Simulation summary

Task: estimate the r2SCAN result for monoclinic Al₆ZnAg₅ (C2/m, no. 12).
Answer: imaginary part of the dielectric constant due to interband transitions at 3 eV 12 and imaginary part of the dielectric constant due to interband transitions at 5 eV 3.1

Task: estimate the r2SCAN result for tetragonal NbLa₄N₅ (I4, no. 79).
Answer: imaginary part of the dielectric constant due to interband transitions at 0.5 eV 33, imaginary part of the dielectric constant due to interband transitions at 0.75 eV 11, imaginary part of the dielectric constant due to interband transitions at 1 eV 7.2, imaginary part of the dielectric constant due to interband transitions at 1.25 eV 5.1, imaginary part of the dielectric constant due to interband transitions at 1.5 eV 4.1 and imaginary part of the dielectric constant due to interband transitions at 2 eV 1.7

Task: estimate the r2SCAN result for NbMo7 (P4/mmm).
Answer: imaginary part of the dielectric constant due to interband transitions at 0.5 eV 49, imaginary part of the dielectric constant due to interband transitions at 0.75 eV 26, imaginary part of the dielectric constant due to interband transitions at 1 eV 25, imaginary part of the dielectric constant due to interband transitions at 1.25 eV 27, imaginary part of the dielectric constant due to interband transitions at 1.5 eV 32 and imaginary part of the dielectric constant due to interband transitions at 2 eV 29

Task: estimate the r2SCAN result for monoclinic Zr₃CTe₃ (P2₁/m, no. 11).
Answer: imaginary part of the dielectric constant due to interband transitions at 0.5 eV 24, imaginary part of the dielectric constant due to interband transitions at 0.75 eV 15, imaginary part of the dielectric constant due to interband transitions at 1 eV 13, imaginary part of the dielectric constant due to interband transitions at 1.25 eV 14, imaginary part of the dielectric constant due to interband transitions at 1.5 eV 14 and imaginary part of the dielectric constant due to interband transitions at 2 eV 12